DFT results

TiTaRe2 (Fm-3m) by r2SCAN -> ⟨ε2^inter⟩ (λ = 800–2500 nm) 20.6, spectrally averaged (700–1350 nm) volume-normalised absorption of a small nanosphere in water 5.9 μm² per μm³, spectrally averaged (400–700 nm) volume-normalised absorption of a small nanosphere in water 10.4 μm² per μm³
NdCrB4 (Cmmm), (021) surface by r2SCAN -> specific surface energy 2.46 J/m2
Y2MgAg6 (I4/mmm) by r2SCAN -> formation energy per atom -0.22 eV per atom
Fe2NiSi (Fm-3m) by OFR2 -> V/N 10.5 Å3/atom